First-principles data

r2SCAN meta-GGA predicts that an iron interstitial defect (Fe$_{i}$) in β-SiC (in the most stable geometry along its diffusion pathway) (remark: not checked against measurements) has a relaxation volume ΔV$_{rel}$ of the 0 charge state of 9.6 Å^3.

r2SCAN+rVV10 predicts that an isolated slab with 8 metal-atom layers built from bulk ferroelectric Pca21 HfO$_{2}$ in the (101) orientation (polar c axis, bare surfaces) (remark: not checked against measurements; it may have no barrier to the lower form; only metastable) has an effective coordination number (ECN) in cation layer 7, counting from the positively polarised face of 6.1 and an effective coordination number (ECN) in cation layer 8, counting from the positively polarised face of 4.9.

transition-state theory on rev-vdW-DF2//r2SCAN+rVV10 predicts that MoCl5 adsorbed on a full inhibitor layer of benzenethiol (bound by PhSH → C6H5* + S* + ½ H2; 2.0 per nm²), less one molecule per cell, on bare Mo(110) (1.54 nm² cell, gas at 10 Pa) (remark: not checked against measurements; with estimated vibrations) has a log10 of the equilibrium fractional coverage of the molecular (non-dissociated) precursor state at 400 °C, ignoring its reactions of 0.0.

rev-vdW-DF2 gives AlH2Cp adsorbed on Al/Ni-terminated NiAl(110) (remark: this method missed its lab check on binding energies; some starts fell apart, so it may be short-lived) a ΔG$_{ads}$ (harmonic approximation, 200 °C, 10 Pa) of -0.80 eV, a ΔG$_{ads}$ (harmonic approximation, 300 °C, 10 Pa) of -0.54 eV and a ΔG$_{ads}$ (harmonic approximation, 400 °C, 10 Pa) of -0.29 eV.

PBE0-D3(BJ)//ωB97X-D3(BJ) predicts that the gas-phase ion-pair formation e⁻ + GaClI2 → GaI2⁺ + Cl⁻ + e⁻ (remark: not checked against measurements) has a thermodynamic threshold energy at 0 K of 7.82 eV.

r2SCAN meta-GGA gives an O atom (neighbours Zn at 1.90 Å (which has 4 O), Zn at 2.00 Å (4 O), Zn at 2.02 Å (5 O), Zn at 2.10 Å (4 O); 2.6 Å from the defect) at interstitial H (charge -1; as H on metal; nearest metals Zn at 1.7 Å, Zn at 1.7 Å, Zn at 2.4 Å, Zn at 2.5 Å and Zn at 3.0 Å) in InGaZnO$_{4}$ (amorphous, quench rate = 270 K/ps) (remark: such values missed their lab check; a learned potential made the glass; usually not the lowest form at this charge) a ¹⁷O quadrupole coupling constant (C_Q) of 4.35 MHz and a quadrupolar asymmetry parameter η$_{Q}$ of 0.34.

scalar-relativistic r2SCAN gives the isolated neutral Nb–Pt diatomic system (pair energy minus the sum of the isolated-atom energies, lowest state found) (remark: not checked against measurements) an interaction energy at a separation of 0.35 Å of 10710.3 eV, an interaction energy at a separation of 0.4 Å of 7359.6 eV, an interaction energy at a separation of 0.45 Å of 5138.3 eV, an interaction energy at a separation of 0.5 Å of 3638.6 eV, an interaction energy at a separation of 0.6 Å of 1964.4 eV and an interaction energy at a separation of 0.7 Å of 1136.4 eV.

PW6B95-D3(BJ)//ωB97X-D3(BJ) gives an intermediate of the gas-phase ligand exchange Pt(MeCp)(CH3)3 + AlCl3 → Pt(CH3)3Cl + Al(MeCp)Cl2 (singlet, with both the old and the new bonds) (remark: not checked against measurements) a relative enthalpy ΔH at 298 K (isolated reactants taken as zero) of -94.6 kJ/mol.

HSE06 hybrid DFT predicts that germanium replacing hafnium (GeHf) in ordered Hf$_{0.5}$Zr$_{0.5}$O$_{2}$ (space group Pc) (polar orthorhombic phase, Hf and Zr in alternate (001) planes, charge +1, spin 1/2, about C1 symmetry, nucleus: Hf with 7 O at 2.09 to 2.25 Å, 3.7 Å from the atom with the most spin) (remark: the isotropic part lacks core polarization) has a smallest-magnitude principal value of the ¹⁷⁷Hf hyperfine tensor of -7.43 MHz, a ¹⁷⁷Hf A-tensor eigenvalue of intermediate magnitude of -7.93 MHz and a principal component of A(¹⁷⁷Hf) with the largest absolute value of -8.18 MHz.

r2SCAN meta-GGA gives an O atom (bonded to 3 In; 2.32 Å from the defect) at interstitial H (charge +1; as a hydroxyl; nearest metals In at 2.8 Å, Ga at 2.9 Å, In at 2.9 Å, In at 3.1 Å and In at 3.1 Å) in a-InGaO (In:Ga = 3:1) (remark: such values missed their lab check; a learned potential made the glass; includes a lasting rearrangement of the glass) a ¹⁷O quadrupole coupling constant (C_Q) of 5.13 MHz and a quadrupolar asymmetry parameter η$_{Q}$ of 0.80.

HSE06 hybrid DFT predicts that substitutional molybdenum (MoC) in diamond (C) (total magnetization (μB): 2 for q = 0, 1 for q = -1) (remark: such values missed their lab check) has a FWHM at 0 K of the luminescence from electron capture by a centre of charge 0 of 0.11 eV and a spectral width of the emission at T = 0 K (h⁺ capture, initial q = -1) of 0.11 eV.

RPBE predicts that Mg (space group Im$\bar{3}$m) (remark: not checked against measurements; the lattice has imaginary phonons at 295 K in one or more functionals) has an A$_{FS}$ (sum of spin-up and spin-down) of 35.6 Å⁻², an average carrier speed at the Fermi level of 12.4 ×10⁵ m/s and a g(E$_{F}$), electronic density of states per atom at the Fermi level of 0.436 states/(eV atom).

r2SCAN+rVV10//rev-vdW-DF2 predicts that the (211) surface of CuAl2 (space group I4/mcm) (outer planes as cut: Cu/Al/Al/Al at depths of 0.0/0.2/0.5/0.7 Å, axes: 6.0 × 6.0 × 4.9 Å) (remark: not checked against measurements; in this method the crystal is unstable against its neighbouring phases) has a specific surface energy of 1.40 J m-2.

PBE0-D3(BJ)//ωB97X-D3(BJ) predicts that the gas-phase electron-impact dissociative ionization AlH$_{2}$(SH) + e⁻ → SH⁺ + AlH$_{2}$ + 2e⁻ (remark: not checked against measurements) has a thermodynamic threshold energy at 0 K of 14.36 eV.

CCSD(T)//ωB97X-D3(BJ) gives the BH(CO) + H⁻ channel of DEA to gaseous BH$_{2}$(CO) (remark: not checked against measurements) a thermodynamic threshold energy at 0 K of 3.17 eV.

DFT (PBEsol) gives the band of the O-H stretch of OH bonded to Si (2 modes per cell) at the reacting site before the step O-H* + HfCp(NMe2)3 → O-Hf(C5H5)(NMe2)2* + HNMe2 on hydroxylated α-cristobalite SiO$_{2}$(101) (single silanols, 4.9 OH/nm²) (1.6 nm² surface cell) an average interatomic distance in the bonds that stretch of 0.979 Å.